Pd2MgSc (Fm-3m, #225) by DFT-r2SCAN → net magnetization 0.00 μB/atom
Pb31Se32S (C2/m, #12) by HSEsol → net magnetization 0.00 μB/atom
Nd28C2O41 (P-3, #147) by DFT-r2SCAN (remark: 4f moments left out) → net magnetization 0.00 μB/atom
VLa3O7 (P63, #173) by DFT-r2SCAN → net magnetization 0.00 μB/atom
La2RaO4 (Pnma, #62) by DFT-r2SCAN → net magnetization 0.00 μB/atom
PdMgTeO6 (P312, #149) by r²SCANh → net magnetization 0.00 μB/atom
Al7KSi2F30 (C2/c, #15) by DFT-r2SCAN → net magnetization 0.00 μB/atom
Sn2HfPtPb2O12 (P2/c, #13) by HSEsol → net magnetization 0.00 μB/atom
TaTi2C2N (P-3m1, #164) by DFT-r2SCAN → net magnetization 0.00 μB/atom
Ni6Bi2O9 (P-3, #147) by r²SCAN+U → net magnetization 0.00 μB/atom
Os15NiAs32 (C2/m, #12) by DFT-r2SCAN → net magnetization 0.00 μB/atom
Zn2Y11SrS10 (P4/nmm, #129) by DFT-r2SCAN → net magnetization 0.00 μB/atom